Simulation summary

* 1-dimethylamino-2-methyl-2-propanol adsorbed on α-cristobalite SiO2(101) with 4.9 single silanols per nm², undissociated, 0.61 molecules/nm²: rev-vdW-DF2//r²SCAN+rVV10 (remark: the same calculation in r2SCAN+rVV10 missed its lab check) adsorption energy, defined as E(adsorbate/surface) − E(surface) − E(free adsorbate) -1.26 eV